Simulation summary

Compound, System, Functional, Remark, Initial-state O 1s binding-energy shift (relative to its element's mean in the defect-free film) [eV], Initial-state O 1s binding-energy shift (relative to the same atom without the defect) [eV]
InGaZnO4 in a low-density amorphous state at 4.75 g/cm³, "O atom (bonded to 3 In; 3.56 Å from the defect) at interstitial H (charge +1; as a hydroxyl; nearest metals Zn at 2.4 Å, Zn at 2.4 Å, Ga at 2.7 Å, In at 2.9 Å and Zn at 3.4 Å)", r2SCAN meta-GGA, "not checked against measurements; a learned potential made the glass; without the cell's charged background, about 0.2 eV higher per unit of positive charge; with the core hole its sign may differ", 0.23, 0.14